At the r2SCAN meta-GGA level, L10 FePd (P4/mmm) shows a mass per unit volume of 9.84 g/cc, a formation energy ΔE_cp relative to the most competing phases of 3 meV/atom, an atomization energy per atom of 4.50 eV/atom and a Fermi-level density of states of 0.61 per eV per atom.
At the r²SCAN+rVV10 level, HfNF (No. 11) shows a mass per unit volume of 9.49 g/cc and an atomization energy per atom of 7.03 eV/atom.
At the r²SCAN+rVV10 level, Ca4As2O (No. 62) shows a mass per unit volume of 2.78 g/cc, a formation energy ΔE_cp relative to the most competing phases of 155 meV/atom and an atomization energy per atom of 4.38 eV/atom.
According to DFT (PBEsol), K4LiIrSn9 (No. 107) has a mass per unit volume of 4.57 g/cc and a formation energy ΔE_cp relative to the most competing phases of 62 meV/atom.
At the r²SCAN+U level, Fe4(SeO3)3(SeO4)3 (P-1) shows a mass per unit volume of 3.35 g/cc and a formation energy ΔE_cp relative to the most competing phases of 33 meV/atom.
According to r²SCAN+U+rVV10, Mg2In2Se5 (No. 160) has a mass per unit volume of 4.65 g/cc and a formation energy ΔE_cp relative to the most competing phases of 39 meV/atom.
According to r2SCAN meta-GGA, HfNb15V15WO80 (Pm) has a mass per unit volume of 3.40 g/cc, a formation energy ΔE_cp relative to the most competing phases of 16 meV/atom and an atomization energy per atom of 6.34 eV/atom.
According to r2SCAN meta-GGA, Zn2Ti3O8 (Cmc21) has a mass per unit volume of 4.74 g/cc and an atomization energy per atom of 5.84 eV/atom. In the lab, ZnTi1.5O4 (alloy, spinel, Fd-3m) shows a density of 4.52 g/cm³ (X-ray density).
According to r2SCAN meta-GGA, MgVPt6 (No. 225) has a mass per unit volume of 17.36 g/cc, a formation energy ΔE_cp relative to the most competing phases of 11 meV/atom, an atomization energy per atom of 5.66 eV/atom and a Fermi-level density of states of 0.86 per eV per atom.
According to r2SCAN meta-GGA, CoRh2Zn (No. 225) has a mass per unit volume of 10.39 g/cc.
At the r²SCAN+rVV10 level, AcIrO3 (Pnma) shows a mass per unit volume of 11.76 g/cc, a formation energy ΔE_cp relative to the most competing phases of 81 meV/atom and an atomization energy per atom of 6.21 eV/atom.
According to r²SCAN+rVV10, In4GaAs5 (No. 82) has a mass per unit volume of 5.58 g/cc, a formation energy ΔE_cp relative to the most competing phases of 6 meV/atom and an atomization energy per atom of 3.26 eV/atom.
According to r2SCAN meta-GGA, Ti3GaGe2Sb2Te (No. 115) has a mass per unit volume of 7.04 g/cc, a formation energy ΔE_cp relative to the most competing phases of 79 meV/atom, an atomization energy per atom of 4.04 eV/atom and a Fermi-level density of states of 0.49 per eV per atom.
At the r2SCAN meta-GGA level, In2SiF6 (No. 225) shows a mass per unit volume of 4.11 g/cc and an atomization energy per atom of 4.37 eV/atom.
At the r²SCAN+rVV10 level, Cd2Ga3As3Se2 (No. 44) shows a mass per unit volume of 5.51 g/cc and an atomization energy per atom of 3.16 eV/atom.
At the r²SCAN+rVV10 level, BaLu2Hf4S12 (P-3) shows a mass per unit volume of 5.44 g/cc, a formation energy ΔE_cp relative to the most competing phases of 26 meV/atom and an atomization energy per atom of 5.97 eV/atom.
According to r2SCAN meta-GGA, LiHgZn3InS6 (No. 1) has a mass per unit volume of 4.58 g/cc, a formation energy ΔE_cp relative to the most competing phases of 16 meV/atom and an atomization energy per atom of 3.09 eV/atom.
At the r²SCAN+rVV10 level, KPb6MoS24 (No. 6) shows a mass per unit volume of 4.34 g/cc, a formation energy ΔE_cp relative to the most competing phases of 156 meV/atom, an atomization energy per atom of 3.35 eV/atom and a Fermi-level density of states of 0.22 per eV per atom.
At the r2SCAN meta-GGA level, Y2GaSn (P21/m) shows a mass per unit volume of 5.92 g/cc, a formation energy ΔE_cp relative to the most competing phases of 8 meV/atom, an atomization energy per atom of 4.41 eV/atom and a Fermi-level density of states of 0.65 per eV per atom.
At the r2SCAN meta-GGA level, KTl3V2O7 (No. 143) shows a mass per unit volume of 6.15 g/cc, a formation energy ΔE_cp relative to the most competing phases of 0 meV/atom and an atomization energy per atom of 4.81 eV/atom.
At the r²SCANh level, Ga15AlSn7SiO40 (No. 6) shows a mass per unit volume of 5.75 g/cc.
At the r²SCAN0 level, PtSi23O48 (Cmmm) shows a mass per unit volume of 4.79 g/cc and a formation energy ΔE_cp relative to the most competing phases of 145 meV/atom.
According to r²SCAN+rVV10, Sr3GeO (No. 194) has a mass per unit volume of 4.58 g/cc, a formation energy ΔE_cp relative to the most competing phases of 57 meV/atom and an atomization energy per atom of 4.12 eV/atom.
According to r²SCAN+rVV10, AgMgAlTe3 (C2221) has a mass per unit volume of 4.80 g/cc, a formation energy ΔE_cp relative to the most competing phases of 7 meV/atom and an atomization energy per atom of 3.29 eV/atom.
At the r2SCAN meta-GGA level, SiS4 (P-4c2) shows a mass per unit volume of 1.33 g/cc and an atomization energy per atom of 3.62 eV/atom.
According to r2SCAN meta-GGA, FePtGa2 (No. 4) has a mass per unit volume of 11.36 g/cc, a formation energy ΔE_cp relative to the most competing phases of 132 meV/atom, an atomization energy per atom of 4.35 eV/atom and a Fermi-level density of states of 0.29 per eV per atom.
According to r2SCAN meta-GGA, Nb2O5 (No. 84) has a mass per unit volume of 4.65 g/cc, a formation energy ΔE_cp relative to the most competing phases of 72 meV/atom and an atomization energy per atom of 6.68 eV/atom. Experimentally, Nb2O5 (phase not stated) has a density of 4.55 g/cm³ and a cohesive energy of 6.79 eV per atom.
According to r2SCAN meta-GGA, Zr4NbAgIn2 (No. 140) has a mass per unit volume of 7.69 g/cc, an atomization energy per atom of 4.81 eV/atom and a Fermi-level density of states of 0.701 per eV per atom.
According to r2SCAN meta-GGA, Ti8NbSi15O47N (No. 1) has a mass per unit volume of 3.24 g/cc, a formation energy ΔE_cp relative to the most competing phases of 42 meV/atom and an atomization energy per atom of 6.54 eV/atom.
At the r2SCAN meta-GGA level, Sc4ZrN5 (No. 87) shows a mass per unit volume of 4.93 g/cc, a formation energy ΔE_cp relative to the most competing phases of -1 meV/atom, an atomization energy per atom of 6.75 eV/atom and a Fermi-level density of states of 0.15 per eV per atom.
According to r²SCAN+rVV10, Ba3Pt2Bi7 (P2/m) has a mass per unit volume of 9.83 g/cc, a formation energy ΔE_cp relative to the most competing phases of 59 meV/atom, an atomization energy per atom of 3.72 eV/atom and a Fermi-level density of states of 0.48 per eV per atom.
At the r²SCAN+rVV10 level, CuGe8Se8 (No. 160) shows a mass per unit volume of 5.36 g/cc, a formation energy ΔE_cp relative to the most competing phases of 105 meV/atom, an atomization energy per atom of 3.56 eV/atom and a Fermi-level density of states of 0.32 per eV per atom.